hexagonal Ti2Ni4P3 [P-62m] was studied in r2SCAN+rVV10, where its calculated electronic band gap equals 0.00 eV.
hexagonal FeRu [P63/mmc] was studied in DFT (r2SCAN), where its formation energy per atom equals 0.20 eV/atom.